{"formula": "gallium mononitride", "case": "N-site vacancy paired with Zn on the Ga site, charge +1, spin 1/2, about Cs symmetry, nucleus: Ga with 4 N at 1.93 to 1.98 Å, 3.08 Å from the atom with the most spin, mean of 2 alike", "xc": "r2SCAN on HSE06 geometries", "remark": "this charge is never the stable one", "⁶⁹Ga nuclear quadrupole coupling eQV_zz/h [MHz]": 10.9, "Voronoi spin population of the atom [electrons]": 0.005}
{"formula": "β-Ga2O3", "sg": "C2/m", "case": "interstitial C, charge +1, spin 1/2, about C1 symmetry, nucleus: Ga with 6 O at 1.93 to 2.08 Å, 3.2 Å from the atom with the most spin", "xc": "HSE06", "remark": "this charge is never the stable one", "⁶⁹Ga nuclear quadrupole coupling eQV_zz/h [MHz]": 19.0, "electric field gradient asymmetry parameter": 0.68, "Voronoi spin population of the atom [electrons]": 0.012, "s-orbital spin population in the atom's PAW sphere [electrons]": 0.007, "p-orbital spin population in the atom's PAW sphere [electrons]": 0.006, "N_d↑ − N_d↓ in the atom's PAW sphere [electrons]": 0.002}